First-principles data

## C6H16Cl4N2O4Pd (P-1, no. 2)
r²SCAN+rVV10 results
electron effective mass m_e* (2° off the b-axis): 2.6 mₑ
m_e* (8° from [10−1]): 19 mₑ

## Cs2ZnSiSe4 (Fddd, no. 70)
r²SCAN+rVV10 results
electron mass parallel to the b-axis: 0.83 mₑ
electron effective mass along the c axis: 0.83 mₑ
electron effective mass along the a axis: 0.90 mₑ

## CdUMoO6 (P42nm)
r²SCAN+U results
electron eff. mass (ab plane): 1.8 mₑ
electron effective mass along the c axis: 34 mₑ

## CaFe2Br8 (C2/m)
r²SCAN+U+rVV10 results
electron effective mass along the c axis: 5.3 mₑ
electron mass parallel to the b-axis: 12 mₑ

## KBrCl6 (C2/m, no. 12)
r²SCAN+rVV10 results
electron mass parallel to the b-axis: 0.60 mₑ
electron effective mass along a direction 23° from the reciprocal axis c*: 0.61 mₑ

## C12H16N2O4 (P21/c)
r²SCAN+rVV10 results
electron effective mass along the a axis: 2.7 mₑ

## C16H16BClFeO3 (P-1, no. 2)
r²SCAN+rVV10 results
electron effective mass at 9° from the a axis: 18 mₑ

## MnNpBr6 (R-3, no. 148)
r²SCAN+U+rVV10 results
electron eff. mass (ab plane): 12 mₑ
electron effective mass along the c axis: 4.2 mₑ

## Cs3Ge2Br7 (I4/mmm, no. 139)
r²SCAN+rVV10 results
electron eff. mass (ab plane): 0.16 mₑ
electron effective mass along the c axis: 14 mₑ

## BeSeO4·4H2O (Cmce, no. 64)
r²SCAN+rVV10 results
electron mass parallel to the b-axis: 0.68 mₑ
electron effective mass along the c axis: 0.69 mₑ
electron effective mass along the a axis: 0.71 mₑ

## Na2SrPaF8 (I-4m2, no. 119)
DFT-r2SCAN results
electron effective mass along the c axis: 46 mₑ

## Ra3Ta2VO9 (P-3m1)
r²SCAN+U results
electron eff. mass (ab plane): 1.1 mₑ
electron effective mass along the c axis: 2.8 mₑ

## Sr2CdBr6 (P-3, no. 147)
r²SCAN+rVV10 results
electron eff. mass (ab plane): 0.39 mₑ
electron effective mass along the c axis: 0.61 mₑ

## TlCrCl3 (Pnma)
r²SCAN+U+rVV10 results
electron effective mass along the c axis: 1.2 mₑ
electron mass parallel to the b-axis: 1.8 mₑ
electron effective mass along the a axis: 1.9 mₑ

## Rb4Y3SbS8 (R-3m, no. 166)
r²SCAN+rVV10 results
electron eff. mass (ab plane): 0.66 mₑ
electron effective mass along the c axis: 0.73 mₑ

## KPmO2 (R-3m, no. 166)
DFT-r2SCAN results
electron eff. mass (ab plane): 0.70 mₑ
electron effective mass along the c axis: 0.69 mₑ